Crystal; Symmetry; Theory; Zero-frequency electronic refractive index; Clamped-ion dielectric permittivity ε(∞); Real refractive index (589 nm); Birefringence Δn at long wavelengths; Δn at 589 nm; Reciprocal dispersive power
monoclinic RbCoScCl6; C2, monoclinic; r2SCAN+U+rVV10 shifted to the HSE06 gap; 1.71; 2.92; 1.74; 0.021; 0.024; 33